Calculated properties

Formula & Space group & Case & Functional & Remark & Result \\
\hline
PbSnS2 & C2/m, monoclinic & neutral Sn monovacancy (site 1 of 3), 48 atoms per supercell, pure elements as reference & HSE06 & doubtful: it includes the strain energy of another functional's geometry & formation enthalpy 0.8 eV \\
HfSiO4 & I4_1md, tetragonal & - & r2SCAN+rVV10 & - & average electron effective mass 1.41 m_0 \\
Ca4BiTe2I & I4/mmm, tetragonal & neutral H interstitial, 32 atoms per supercell, pure elements as reference & r²SCAN & doubtful: it includes the strain energy of another functional's geometry & formation enthalpy 1.3 eV \\
GaBNP & - & atomically thin sheet & r²SCAN & - & E_vac − E_CBM 3.9 eV \\
Ti2MnIr2NiAl2 & P-4m2, tetragonal & - & AM05 & - & electronic density of states near the Fermi level (within about 0.4 eV) 0.493 states/eV per atom \\
MgZrSb & - & slab model of the (001) surface, roughly 7 angstroms thick, using the ordered phase's crystallographic axes & HSE06 & - & calculated band gap 0.0 eV \\
LaPdCuSn2(010) surface & P2_1/m, monoclinic & 8.9-Å-thick slab & r²SCAN & - & electronic density of states near the Fermi level (within about 0.2 eV) 0.596 states/eV per atom \\
spinel MgSc2Se4 & - & - & mBJ & - & average electron effective mass 0.60 m_0 \\